## an As vacancy near the interface of Al2O3 on In0.5Ga0.5As(110), 3.1 Å into the In0.5Ga0.5As from interface 1, the upper (110) face of In0.5Ga0.5As against Al2O3, at a site bonded to 2 Ga + 2 In
HSE results
remark: one site in one model; shallow levels aren't counted; includes a wider rearrangement of the stack
lowest-energy charge state with the Fermi level at the In0.5Ga0.5As valence band edge: 1 e
stable charge state at the CBM of In0.5Ga0.5As: 0.00 e

## As vacancy near the interface of pseudomorphic In0.5Ga0.5As on InP(001), 6.6 Å from interface 1 on the In0.5Ga0.5As side, at a site with 2 Ga and 2 In nearest neighbours
TASK results
remark: one site in one model; shallow levels aren't counted
lowest-energy charge state with the Fermi level at the In0.5Ga0.5As valence band edge: 1 e
stable charge state at the CBM of In0.5Ga0.5As: -1 e